First-principles data

- RbSbBr2F2 (#11): r2SCAN atomic volume 28.1 Å³/atom
- Ho2CrO6 (#142): r2SCAN (remark: 4f moments left out) net magnetic moment μ 0.00 μB per atom
- MgMoTe2Cl2 (#156): r²SCAN, averaged at 300 K average hole effective mass 1.12 mₑ
- ZrO(SO4) (P4/nmm): HSE06 calculated min. direct gap 5.38 eV
- Li3NiMnO5 (#12): r²SCAN+U calculated min. direct gap 1.15 eV
- V2RhAl2 (I4/mmm): r2SCAN calculated density 6.27 g/cm³, atomization energy per atom 4.99 eV atom⁻¹, Fermi-level density of states 0.51 per eV per atom
- CsSnCl3 (#63): r²SCAN+rVV10 with independent particles and HSE06's gap, at 589 nm refractive-index anisotropy Δn at 589 nm (when below the direct energy gap) 0.298, index of refraction at λ = 589 nm (if hν is below the direct bandgap) 2.11
- Rb2HfF6 (#164): HSE06 static dielectric constant κ 9.8